First-principles data

Compound  Case  Theory  Remark  E_seg^FS, interstitial solute from bulk TiSi2 to the TiN fracture surface (negative = bound) [eV]
interstitial F at the metastable form of the coincidence interface of C54 TiSi2(001) with N-terminated TiN(111)  one solute atom per 1.38 nm², matched at 7:19 surface cells, rotated by 4.2°, TiN strained by -3.1% and -3.6%, with a the shortest axis and c the longest  DFT (r2SCAN)  not checked against measurements; an idealized interface, with no sites tried inside the TiN; the clean interface may be only metastable; the fracture surfaces are metastable; the host has moments that may be an artifact; the conductor would break within itself first  -3.76